Computed values

crystal & symmetry & functional & remark & result \\
\hline
Ba$_{2}$SrB$_{18}$ & P4/mmm & r2SCAN meta-GGA & - & 11 component of the elastic stiffness tensor in Voigt notation 409 GPa; 12 component of the elastic stiffness tensor in Voigt notation 22.1 GPa; 13 component of the elastic stiffness tensor in Voigt notation 22.6 GPa; 33 component of the elastic stiffness tensor in Voigt notation 407 GPa; 44 component of the elastic stiffness tensor in Voigt notation 101 GPa; 66 component of the elastic stiffness tensor in Voigt notation 104 GPa \\
HfS3 & Cmcm & r²SCAN+rVV10 & elastically unstable & 44 component of the elastic stiffness tensor in Voigt notation 18.0 GPa; 55 component of the elastic stiffness tensor in Voigt notation 34.6 GPa; 66 component of the elastic stiffness tensor in Voigt notation -13.5 GPa \\